DFT results

* O₆TaTi₂ [No. 162], P3̄1m-type order, 67% pairs of dissimilar atoms: PBEsol+DMFT maximum long-time d-shell magnetic moment in the paramagnetic phase 0.289 Bohr magnetons, max. instantaneous d moment 1.242 Bohr magnetons, quasiparticle mass enhancement 1.474
* GaMg₃Rh₄ [No. 123]: PBEsol+DMFT maximum long-time d-shell magnetic moment in the paramagnetic phase 0.053 Bohr magnetons, max. instantaneous d moment 1.102 Bohr magnetons, quasiparticle mass enhancement 1.123
* Pb2FeNbO6 [Fm-3m], +2.4% uniaxial strain along [110], other dimensions held: PBEsol+DMFT (remark: not the ground state) maximum long-time d-shell magnetic moment in the paramagnetic phase 4.694 Bohr magnetons, max. instantaneous d moment 4.723 Bohr magnetons
* ReSe₈Ti₄ [No. 12]: PBEsol+DMFT maximum long-time d-shell magnetic moment in the paramagnetic phase 0.147 Bohr magnetons, max. instantaneous d moment 1.551 Bohr magnetons, quasiparticle mass enhancement 1.118